Crystal & Space group & Functional & Remark & Energy of mixing from SnN2 and SnP2 in the Pa-3 structure [meV/atom] \\
\hline
Sn$_{2}$PN$_{3}$ & P2$_{1}$ & SG4 & doubtful: it includes the strain energy of another functional's geometry & 126.2 \\